AgAuAl2 [P4mm] was studied in PET-OMAD-S (machine-learned potential) (remark: doubtful: the cell and its end members may not have kept one structure), where its energy of mixing from AuAl and AgAl in the P4/nmm structure equals 3.072 meV/atom.